DFT results

Calculations on the gas-phase reaction Co(CO)2(NO)(CNMe) → Co(CO)2(NO) + CNMe (CNMe: methyl isocyanide) with ωB97M(2)//PBE0-D3(BJ) (remark: this method missed its lab check; the functionals disagree widely; far from the other functionals) yield an enthalpy of bond dissociation at 298 K of 262.1 kJ mol⁻¹.
With ωB97M(2)//PBE0-D3(BJ), we obtain for the gas-phase reaction ZnCl(acac) → Zn(acac) + Cl (acac: acetylacetonato) an enthalpy of bond dissociation at 298 K of 445.1 kJ mol⁻¹.
Calculations on the gas-phase reaction GaCl2(OSiH3) → GaCl2 + OSiH3 with r2SCAN-D4//PBE0-D3(BJ) (remark: not checked against measurements) yield an enthalpy of bond dissociation at 298 K of 403.8 kJ mol⁻¹.
Calculations on the gas-phase reaction SBr2 → SBr + Br with PBE0-D3(BJ) (remark: not checked against measurements) yield an enthalpy of bond dissociation at 298 K of 205.1 kJ mol⁻¹ and a ΔrS(298 K, 1 bar) of 116 J/(mol K).
Calculations on the gas-phase reaction ZnH(CF3) → ZnH + CF3 with r2SCAN-D4//PBE0-D3(BJ) (remark: the same calculation in ωB97M-V missed its lab check) yield an enthalpy of bond dissociation at 298 K of 284.0 kJ mol⁻¹.
Calculations on the gas-phase reaction Te(tBu)2 → Te(tBu) + tBu with PBE0-D3(BJ) (remark: spin-orbit coupling is treated only roughly) yield an enthalpy of bond dissociation at 298 K of 179.8 kJ mol⁻¹ and a ΔrS(298 K, 1 bar) of 201 J/(mol K).
With PBE0-D3(BJ), we obtain for the gas-phase reaction P(SiH3)3 → P(SiH3)2 + SiH3 an enthalpy of bond dissociation at 298 K of 303.6 kJ mol⁻¹ and a ΔrS(298 K, 1 bar) of 169 J/(mol K).
Calculations on the gas-phase reaction W(NtBu)2(OEt)2 → W(NtBu)2(OEt) + OEt with r2SCAN-D4//PBE0-D3(BJ) (remark: not checked against measurements) yield an enthalpy of bond dissociation at 298 K of 412.5 kJ mol⁻¹.
Calculations on the gas-phase reaction FeI → Fe + I with r2SCAN-D4//PBE0-D3(BJ) (remark: a ground state's spin is unsure) yield an enthalpy of bond dissociation at 298 K of 246.5 kJ mol⁻¹.
With CCSD(T)//PBE0-D3(BJ), we obtain for the gas-phase reaction AlMe2F → AlMe2 + F (remark: not checked against measurements) an enthalpy of bond dissociation at 298 K of 672.9 kJ mol⁻¹.
Calculations on the gas-phase reaction BiH2(SiMe3) → BiH2 + SiMe3 with CCSD(T)//PBE0-D3(BJ) (remark: not checked against measurements) yield an enthalpy of bond dissociation at 298 K of 230.3 kJ mol⁻¹.
Calculations on the gas-phase reaction Zn(GeH3)Cl → ZnCl + GeH3 with ωB97M-V//PBE0-D3(BJ) yield an enthalpy of bond dissociation at 298 K of 287.3 kJ mol⁻¹, a Gibbs free energy change of the reaction at 298 K and 1 bar of 242 kJ mol⁻¹, a Gibbs free energy change of the reaction at 500 K and 1 bar of 209 kJ mol⁻¹ and a Gibbs free energy change of the reaction at 700 K and 1 bar of 178 kJ mol⁻¹.
Calculations on the gas-phase reaction SeMe(NCO) → SeMe + NCO with ωB97M-V//PBE0-D3(BJ) (remark: not checked against measurements) yield an enthalpy of bond dissociation at 298 K of 249.9 kJ mol⁻¹, a Gibbs free energy change of the reaction at 298 K and 1 bar of 206 kJ mol⁻¹, a Gibbs free energy change of the reaction at 500 K and 1 bar of 175 kJ mol⁻¹ and a Gibbs free energy change of the reaction at 700 K and 1 bar of 144 kJ mol⁻¹.
Calculations on the gas-phase reaction BH2(OEt) → BH2 + OEt with ωB97M-V//PBE0-D3(BJ) (remark: not checked against measurements) yield an enthalpy of bond dissociation at 298 K of 587.4 kJ mol⁻¹, a Gibbs free energy change of the reaction at 298 K and 1 bar of 537 kJ mol⁻¹, a Gibbs free energy change of the reaction at 500 K and 1 bar of 501 kJ mol⁻¹ and a Gibbs free energy change of the reaction at 700 K and 1 bar of 465 kJ mol⁻¹.
With PBE0-D3(BJ), we obtain for the gas-phase reaction Li(dmamp) → Li + dmamp (dmamp: 1-dimethylamino-2-methyl-2-propoxo) (remark: not checked against measurements) an enthalpy of bond dissociation at 298 K of 380.7 kJ mol⁻¹ and a ΔrS(298 K, 1 bar) of 138 J/(mol K).
With ωB97M-V//PBE0-D3(BJ), we obtain for the gas-phase reaction VO(NEtMe)3 → VO(NEtMe)2 + NEtMe (remark: not checked against measurements; unsure, as CCSD(T) disagrees) an enthalpy of bond dissociation at 298 K of 263.9 kJ mol⁻¹, a Gibbs free energy change of the reaction at 298 K and 1 bar of 199 kJ mol⁻¹, a Gibbs free energy change of the reaction at 500 K and 1 bar of 154 kJ mol⁻¹ and a Gibbs free energy change of the reaction at 700 K and 1 bar of 109 kJ mol⁻¹.